{"formula": "clean Mo(110)", "case": "reaction Hf(NMe2)4 → C8H23HfN4* + H* (by C-H scission; Hf(NMe2)4 = tetrakis(dimethylamido)hafnium) at a full inhibitor layer of ethanol (bound by EtOH → C2H5O* + ½ H2; 5.9 per nm²), less one molecule per cell,, 1.54 nm² cell, gas at 10 Pa", "xc": "transition-state theory on r²SCAN+rVV10", "remark": "not checked against measurements; the reference layer relaxed to a lower form; with estimated vibrations", "Arrhenius Ea of the reaction from the adsorbed state at 250 °C [eV]": 0.90, "log10 of the prefactor of the reaction from the adsorbed state in s⁻¹ at 250 °C": 9.1, "log10 of the rate constant from the adsorbed state in s⁻¹ at 250 °C": 0.5, "log10(k_rev/s⁻¹) at 250 °C": 2.6, "log10 of the reaction probability at 250 °C": -13.4}
{"formula": "insertion MoF5(g) + SiH2(g) → Mo(SiH2F)F4(g)", "xc": "ωB97X-D3(BJ)", "length of the first reactant's molybdenum–fluorine bond undergoing reaction [Å]": 1.81, "Mayer bond index for the Mo-F bond that reacts in the first reactant": 0.96, "Hirshfeld stockholder charge of the first reactant's molybdenum atom [e]": 1.08}
{"formula": "NiCl2(10-14) facet", "case": "reaction Ni* + 2 Cl* + CH3CN(g) → Ni vacancy + NiCl2(CH3CN)(g) at a top Ni atom (originally bonded to 5 Cl), 1.44 nm² cell", "xc": "ωB97M-V//r²SCAN+rVV10", "remark": "not checked against measurements", "ΔE_rxn per atom removed (overall reaction) [eV]": 2.55}
{"formula": "Al9Sr5", "sg": "R-3m, no. 166", "case": "r2SCAN structure", "xc": "DFT-HSE06", "G/A (ballistic) across (0001) [×10¹⁵ S/m²]": 0.118, "G/A (ballistic) across (10-10) [×10¹⁵ S/m²]": 0.335, "G/A (ballistic) across (11-20) [×10¹⁵ S/m²]": 0.341, "G/A (ballistic) across (10-11) [×10¹⁵ S/m²]": 0.333}
{"formula": "4H-silicon carbide", "case": "F replacing C (F_{C}), on the quasi-cubic site of C, net spin 1 μB at charge 0 and 0 μB at charge -1, in a metastable form at charge -1", "xc": "HISS", "remark": "such values missed their lab check", "reorganization energy in charge state 0, from the optimized geometry of charge state -1 [eV]": 0.62, "Huang-Rhys parameter for charge state 0, from the relaxed geometry of charge state -1": 12, "effective vibrational energy ħΩ of the charge 0 state along the 0/-1 configuration coordinate [meV]": 48, "reorganization energy in charge state -1, from the optimized geometry of charge state 0 [eV]": 0.43, "Huang-Rhys parameter for charge state -1, from the relaxed geometry of charge state 0": 7.3, "effective vibrational energy ħΩ of the charge -1 state along the 0/-1 configuration coordinate [meV]": 52}
{"formula": "Si(100)(2×1)-H, one H atop each dimer atom", "case": "etch step (*Ge)(*Si)(*SiH)SiF + HF(g) → (*Ge)(*Si)SiF2 + *SiH2 (HF breaking the Si-Si dimer bond; Ge in place of one of the site's Si neighbours), 1.18 nm² cell", "xc": "ωB97M-V//r²SCAN+rVV10", "remark": "not checked against measurements", "adsorption energy of the unreacted molecule (negative = exothermic) [eV]": -0.37, "reaction energy relative to the separated reactants [eV]": -1.64}
{"formula": "4-layer stack of BN in Ab Ba Ac Ca stacking", "case": "sites lettered from the bottom, anions in capitals", "xc": "r²SCAN+rVV10", "remark": "not checked against measurements", "projected weight of the lowest-energy conduction band state on layer 1 from the bottom [%]": 5, "projected weight of the lowest-energy conduction band state on layer 2 from the bottom [%]": 24, "projected weight of the lowest-energy conduction band state on layer 3 from the bottom [%]": 45, "projected weight of the lowest-energy conduction band state on layer 4 from the bottom [%]": 26}
{"formula": "aluminum nitride (AlN)", "sg": "P63mc, no. 186", "case": "ordered substitutional alloy with Fe occupying 1/8 of the Al sites, wurtzite structure, neutral Al7FeN8 cell of symmetry P3m1, in shear on (10-10) along [-12-10], other stresses relaxed", "xc": "DFT-r2SCAN", "remark": "not checked against measurements; earlier instabilities weren't tested", "ideal shear strength τ_max (first peak of true stress vs. strain) [GPa]": 18.3, "γ_eng at τ_peak [%]": 22.9, "Δτ_ideal/τ_ideal(pure host) [%]": -8.0}